LiLaTe2 (P3m1) by DFT-HSE06 => computed direct band gap 2.73 eV, computed band gap with SOC 2.00 eV
tetragonal chalcocite (Cu₂S) by DFT-HSE06 => computed direct band gap 1.90 eV; vs measured: Cu2S (γ): smallest direct gap 1.83 eV (film, 300 K, transmission and reflection)
AgO (No. 14) by DFT-HSE06 => computed direct band gap 1.09 eV
IrScY₂S₆ (No. 14) by DFT-HSE06 => computed direct band gap 1.97 eV
Al₄MgAs₄Te (No. 36) by DFT-HSE06 => computed direct band gap 2.26 eV, computed band gap with SOC 2.13 eV
Ga2SeS (P-3m1) by r²SCAN+rVV10 => computed direct band gap 1.79 eV
RaGe₄O₉ (No. 188) by DFT-HSE06 => computed direct band gap 4.88 eV, computed band gap with SOC 4.77 eV
Al₃ZnGeN₅ (No. 4) by DFT-HSE06 => computed direct band gap 4.54 eV